Task: estimate the PBEsol result for Ca substituting for Li (9-fold site) in LiP (P21/c) (1 in 32).
Answer: ΔE_sub 0.19 eV

Task: estimate the r2SCAN result for Zr4ZnInC2 (P-6m2, no. 187).
Answer: a-axis lattice constant 3.339 Å, c-axis length 14.71 Å, theoretical density 6.656 g/cc, mean nearest-neighbour (NN) spacing 2.497 Å and smallest interatomic separation 2.292 Å

Task: estimate the PBEsol result for Sn6AsTe3S2 (C2/m, no. 12).
Answer: cell volume per atom 27.0 A^3/atom

Task: estimate the PBEsol result for Sn substituting for Pb in PbClBr (Pnma) (1 in 8).
Answer: ΔE_sub 0.44 eV

Q: What does r2SCAN give for a neutral Al-on-Co antisite (site 2 of 2) in TaCo6Al (P-6m2) (24-atom cell)?
A: The density of states N(E) averaged over approximately E_F ± 0.4 eV is 0.778 states/eV per atom, the spin polarisation of the electronic states near the Fermi level is -53.87 %, the net spin magnetic moment per cell is 17.08 μB and the largest atomic spin magnetic moment is 1.460 μB.

Task: estimate the MS1 result for Mg3Se2S (Pm, no. 6).
Answer: orientationally averaged effective hole mass (harmonic average) 0.727 m0 and alloy formation enthalpy from the R3m parent compounds MgSe and MgS 6.909 meV per atom

Task: estimate the vdW-DF3-opt1 result for MoIr3Al2(110) surface (P4/mmm, no. 123) (10.2 Å film).
Answer: density of states N(E) averaged over approximately E_F ± 0.2 eV 0.661 states/eV per atom

Task: estimate the HSE06+D3 result for a free-standing 2D crystal of ordered BiSbS0.5Te2.5 (P2/m, no. 10) (1 layer).
Answer: cleavage energy E_cl 0.25 J m⁻²

Q: What does TASK give for selenium-site silver (Ag(Se)) (site 1 of 2) in ε-InSe (1 in 16)?
A: The largest atomic spin magnetic moment is 0.059 μB.

Q: What does r²SCAN+SOC give for Sc4GaC2Sb(11-20) surface (P-6m2, no. 187) (6.6 Å film)?
A: The density of states N(E) averaged over approximately E_F ± 0.2 eV is 0.193 states/eV per atom.

Task: estimate the PBEsol result for Pb2O3(11-20) surface (R-3, no. 148) (11.5 Å film).
Answer: specific surface energy 0.62 J m⁻²

Q: What does r2SCAN give for chlorine-site sulfur (S(Cl)) in Cu2Te2O5Cl2 (P-4, no. 81) (25% S) (remark: not the ground state)?
A: The a-axis lattice constant is 7.736 Å, the c-axis length is 6.211 Å, the mean separation between the doped site and its nearest neighbour (NN) is 2.154 Å and the relative variation of the volume per atom is -0.760 %.